Calculated properties

r2SCAN predicts that a (010)-oriented orthorhombic Ge1 Ir1 Ti1 surface (Pnma) (film thickness 7.9 Å) has an electron affinity (EA) of 4.47 eV. r²SCAN+rVV10 gives substitutional Ir on the Ge site in tetragonal germanium disulfide (I-42d) (substitution level 1/10) a substitutional energy of 2.40 eV. PBEsol gives orthorhombic Mo3 Ti1 (Cmmm) an electronic DOS in a window of about ±0.2 eV centered on the Fermi energy of 0.883 states/eV per atom and a mean carrier speed at the Fermi energy of 4.433 10⁵ m/s. r²SCAN+D3(BJ) gives Sc6In2O (Fm-3m) a volume of 19.7 A^3/atom. r2SCAN predicts that a (100)-oriented tetragonal Au3 In1 Sb2 surface (I4/mmm) (film thickness 5.9 Å) (remark: doubtful) has an electronic DOS in a window of about ±0.2 eV centered on the Fermi energy of 0.501 states/eV per atom. OFR2 gives a neutral Ra vacancy in RaHN (I4mm) (24-atom cell, from the pure elements) (remark: doubtful: it includes the strain energy of another functional's geometry) an E_f of 3.84 eV. r²SCAN+rVV10 gives substitutional S on the I site in trigonal Ca1 I6 Mn2 (P-31m) (substitution level 1/18) a substitutional energy of 1.31 eV. TASK gives hexagonal lithium cadmium borate a calculated widest DOS gap near the Fermi level EF of 3.870 eV and a calculated E_LUMO − E_HOMO of 3.870 eV. r2SCAN gives orthorhombic As1 C2 Sn1 Zr4 (Amm2) a volume of 17.3 A^3/atom. r²SCAN+rVV10 predicts that the (311) surface of ScRh3 (Pm-3m) (4.7 Å film) has a γ_surf of 2.65 J/m2. LDA predicts that trigonal Cd3 Hg3 Se1 Te5 (P3m1) (remark: doubtful: it includes the strain energy of another functional's geometry) has a ΔEf of -0.24 eV/atom. r2SCAN gives triclinic Ga9 Mn2 Zn1 (P1) (far configuration) an electronic DOS in a window of about ±0.4 eV centered on the Fermi energy of 0.468 states/eV per atom, a spin polarisation in the vicinity of the Fermi level of -40.14 %, a total spin moment per cell of 12.04 Bohr magnetons and a largest atomic spin magnetic moment of 3.144 Bohr magnetons. r²SCAN+D3(BJ)-ATM predicts that monoclinic Al1 Ca4 Ga1 Ir2 Rh2 (C2) has an electronic DOS in a window of about ±0.4 eV centered on the Fermi energy of 0.425 states/eV per atom. PBEsol predicts that a (101)-oriented tetragonal manganese aluminum surface (P4/mmm) (film thickness 12.8 Å) has an avg. NN distance rNN of 2.565 Å, a film thickness measured between the outermost atomic centers of 10.89 Å and a minimum interatomic distance of 2.551 Å. HSE06+D3(BJ) gives a sheet of WSSe (Pnma) (3 layers) an electron affinity (EA) of 3.63 eV. MS-B86bl predicts that Cr2B (I4/mcm) has an electronic DOS in a window of about ±0.4 eV centered on the Fermi energy of 0.757 states/eV per atom. HSE12s gives Ru substituting for Fe (site 2 of 2) in Mn3Fe4 (R3) (1 in 20) an electronic DOS in a window of about ±0.4 eV centered on the Fermi energy of 0.421 states/eV per atom, a spin polarisation in the vicinity of the Fermi level of -42.46 %, a total spin moment per cell of 119.3 Bohr magnetons and a largest atomic spin magnetic moment of 4.088 Bohr magnetons. MACE-MPA-0 (machine-learned potential) predicts that a neutral As antisite on the P site (site 6 of 6) in monoclinic As1 Nb3 P3 Ta1 (Cm) (32-atom cell, μi = μi(pure element)) has an E_f of 0.76 eV. r2SCAN gives a neutral Te vacancy (site 1 of 2) in Y6Si2PTe3 (C2/m) (36-atom cell) an electronic DOS in a window of about ±0.4 eV centered on the Fermi energy of 0.302 states/eV per atom. BEEF-vdW predicts that a neutral monovacancy (site 5 of 7) in orthorhombic silicon (P2221) (72-atom cell, μi = μi(pure element)) (remark: doubtful: it includes the strain energy of another functional's geometry) has an E_f of 3.44 eV. r2SCAN predicts that the (110) surface of Y2Ni3 (Cmce) (4.4 Å film) has a γ_surf of 1.60 J/m2. PBEsol predicts that a (001)-oriented monoclinic Ba7 O1 Sb4 surface (C2/m) (film thickness 9.7 Å) has a γ_surf of 0.41 J/m2. SevenNet-0 (machine-learned potential) predicts that monoclinic F4 O2 Os1 Rb2 (C2/m) has a Debye temperature from elastic wave velocities of 184.7 K. HSE06 gives a (11-20)-oriented rhombohedral Ba8 Ir1 Sr6 surface (R-3) (film thickness 11.4 Å) a work function Φ of 2.41 eV. PBEsol gives a (100)-oriented monoclinic Ge2 S1 Te1 surface (P21/m) (film thickness 5.8 Å) (remark: doubtful: the cell's symmetry or starting geometry may have kept it from a lower structure) a γ_surf of 0.16 J/m2. r2SCAN predicts that a neutral Se vacancy (site 2 of 3) in Ba2TiSe4 (P21/m) (28-atom cell, from the pure elements) has an E_f of 4.06 eV. r2SCAN gives rhombohedral B1 S18 Zn17 (R3m) a unit-cell edge length a of 11.37 Å and a lattice parameter c of 18.51 Å. PET-OMat-S (machine-learned potential) gives a neutral vacancy on the Ca sublattice in rhombohedral Ca3 La5 Se8 (R-3m) (32-atom cell, μi = μi(pure element)) an E_f of 1.69 eV. LDA predicts that a sheet of monoclinic Nb1 S6 Sn1 W1 (Cm) (number of layers: 2) has an electronic DOS in a window of about ±0.2 eV centered on the Fermi energy of 0.392 states/eV per atom. HSE12s predicts that monoclinic Cu2 Te3 Ti1 (P21/m) (remark: doubtful) has a calculated min. direct gap of 0.425 eV. r²SCAN+SOC gives substitutional Bi on the Sn site in hexagonal Sc5 Sn3 (P63/mcm) (substitution level 1/12) an electronic DOS in a window of about ±0.4 eV centered on the Fermi energy of 0.690 states/eV per atom. PBEsol+DMFT gives BeY3CrS7 (P63) (remark: not the ground state) a largest paramagnetic-state d-shell local moment at long times of 3.014 Bohr magnetons and a highest instantaneous on-site magnetic moment of the d electrons of 3.247 Bohr magnetons.